First-principles data

When CrPt5 (#123) is calculated with MACE-MPA-0 (machine-learned potential), the bulk modulus is 233 GPa.
When Cr2Pt9Cu (#139) (I4/mmm order with 67% unlike pairs) is calculated with GGA-PBEsol, the magnetic moment is 0.36 μB per atom.
We ran PET-OMat-S (machine-learned potential) on La2Li3AlGa4 (P-4m2) and found that its elastic constant C44 is 36.40 GPa, its Poisson's ratio (Hill average) is 0.285, its longitudinal speed of sound in a polycrystal is 4.128 km/s, its transverse speed of sound in a polycrystal is 2.262 km/s and its elastic Debye temperature is 274.7 K.
When C6H8Br2N2Ni (#13) is calculated with r2SCAN+rVV10, the formation energy is -0.25 eV per atom.